Calculated properties

crystal	space group	case	functional	remark	result	observed
VO	Pm-3m	-	r2SCAN meta-GGA	-	formation energy from the elements -2.2 eV atom⁻¹	VO (Fm-3m): formation enthalpy -2.2333 eV/atom (298 K)
orthorhombic IrCrO4	Cmmm	-	r2SCAN+U	-	theoretical band gap E_g 0.0 eV	-
VF5	I4/m	-	r2SCAN+U+rVV10	-	net spin moment 0.0 Bohr magnetons per atom	-
La9Ni2Te8	P-3m1	no spin	r2SCAN meta-GGA	-	volume 32 A^3/atom	-
PbGeTeO6	P312	-	HSE06 hybrid DFT	-	theoretical smallest direct band-gap energy E_g,dir 4.02 eV; volumetric mass density 6.76 g/cc; ΔE vs. competing phases -61 meV/atom	-
Co2TeO6	P21212	-	r2SCAN meta-GGA	-	net spin moment 0.0 Bohr magnetons per atom	-
triclinic MnRbF4	P-1	-	r2SCAN+U+rVV10	the magnetic order is undecided	maximum atomic magnetic moment μ_max 3.24 Bohr magnetons; magnetization 0.54 T; energy change from FM to the most stable non-FM ordering 0.0 meV per magnetic atom	MnRbF4 (P21/c): ordered moment 2.47 μB (for Mn, low temperature, neutron diffraction)
monoclinic NiPS3	C2/m	-	r2SCAN meta-GGA	-	volume 19 A^3/atom	-
inverse trirutile Cr2WO6	P42/mnm	-	r2SCAN+rVV10	-	formation energy from the elements -2.4 eV atom⁻¹	-
FeSiF6	P-1	-	r2SCAN+U	-	formation energy from the elements -3.1 eV atom⁻¹	-
hexagonal Ti2CP	P63/mmc	-	r2SCAN meta-GGA	-	volumetric mass density 4.57 g/cc; ΔE vs. competing phases 20 meV/atom; cohesive energy 6.22 eV atom⁻¹; N(E_F) 0.61 per eV per atom	-
orthorhombic TcSc2O5	Cmcm	-	r2SCAN meta-GGA	-	theoretical smallest direct band-gap energy E_g,dir 1.94 eV	-
hexagonal Ba2TlO3Br	P-6m2	-	r2SCAN meta-GGA	-	formation energy from the elements -2.1 eV atom⁻¹	-
tetragonal Mn2LiAsS	P4mm	-	r2SCAN meta-GGA	-	net spin moment 0.0 Bohr magnetons per atom	-
MnIrAl	P63/mmc	-	r2SCAN meta-GGA	-	formation energy from the elements -0.6 eV atom⁻¹	-
Co(OH)2	C2/m	-	r2SCAN meta-GGA	-	maximum atomic magnetic moment μ_max 2.59 Bohr magnetons; magnetization 0.00 T; energy change from FM to the most stable non-FM ordering -1 meV per magnetic atom	-
GdYZr3N5	Cm	-	r2SCAN meta-GGA	-	volume 13 A^3/atom	-
HP2O2F3	P-1	-	r2SCAN+D4	-	volumetric mass density 2.17 g/cc; ΔE vs. competing phases 107 meV/atom	-
orthorhombic NiLaSrO4	Cmmm	-	r2SCAN meta-GGA	-	formation energy from the elements -2.7 eV atom⁻¹	-
hexagonal InSc2KSe4	P-6m2	-	r2SCAN+rVV10	-	volume 25 A^3/atom	-
Al2(CN2)3	C2/m	-	DFT (PBE)	-	volume 11 A^3/atom	-
rhombohedral CoSrGe2O6	R-3	double counting: following, kelvin: 600	PBEsol+DMFT at 600 K, paramagnetic	-	E_g (DMFT, paramagnetic) 3.8 eV; maximum single-axis long-lived local moment of the paramagnetic phase from DMFT 2.9 Bohr magnetons; largest unscreened (instantaneous) local moment along one axis within DMFT 2.90 Bohr magnetons	-
hexagonal BeLiSb	P63mc	-	r2SCANh	-	theoretical smallest direct band-gap energy E_g,dir 1.86 eV; bandgap calculated with spin–orbit coupling (SOC) 1.30 eV; volumetric mass density 4.53 g/cc; ΔE vs. competing phases 15 meV/atom	-
monoclinic Mn4SrO5	C2/c	-	r2SCAN+U	-	volume 15 A^3/atom	-
Mn2GeO5	Cc	-	r2SCAN+U+rVV10	-	maximum atomic magnetic moment μ_max 3.37 Bohr magnetons; magnetization 1.16 T; energy change from FM to the most stable non-FM ordering 2 meV per magnetic atom	-
rhombohedral Pd3KBr7	R3	gap: HSE06, wavelength: 589, thickness: 500	r2SCAN+rVV10 with independent particles and HSE06's gap	-	high-frequency dielectric constant ε_∞ in the independent-particle approximation 6.39	-
trigonal BiLiS2	P3m1	-	DFT (PBE)	-	theoretical band gap E_g 1.6 eV	-
Rb7V2F11	I4/mmm	-	r2SCAN+U	-	formation energy from the elements -3.0 eV atom⁻¹	-
hexagonal Be2Co3Sc	P6/mmm	-	DFT (PBE)	-	volumetric mass density 5.74 g/cc; ΔE vs. competing phases 45 meV/atom; cohesive energy 4.71 eV atom⁻¹; N(E_F) 1.18 per eV per atom	-
triclinic VLiO2	P-1	-	r2SCAN+U	-	volumetric mass density 4.09 g/cc; ΔE vs. competing phases 27 meV/atom	VLiO2 (R-3m): density 4.4 g/cm³
tetragonal SnRb2O2F2	I4/mmm	-	r2SCAN+rVV10	-	volume 17 A^3/atom	-
monoclinic NiMgO2	P2/m	-	r2SCAN+U	-	maximum atomic magnetic moment μ_max 1.70 Bohr magnetons; magnetization 0.00 T; energy change from FM to the most stable non-FM ordering -8 meV per magnetic atom	-